| crystal | method | remark | closest Ag separation at the diffusion saddle point (lowest-barrier hop) [Å] | Δz from the clean surface's topmost atom, at the saddle point of the hop with the lowest activation energy [Å] | net Bader charge at the saddle point of the lowest-energy hopping path [e] | unsigned Hirshfeld spin moment of the adatom in the transition state for the easiest hop [Bohr magnetons] |
|---|---|---|---|---|---|---|
| iridium adatom on silver (111) | r2SCAN+rVV10 | - | 2.58 | 1.87 | -0.26 | 1.60 |
| single Mo adatom on Ag(1 ML, pseudomorphic)/Pt(111) | GGA-PBEsol | the added element's arrangement is assumed | 2.68 | 2.17 | 0.45 | 4.27 |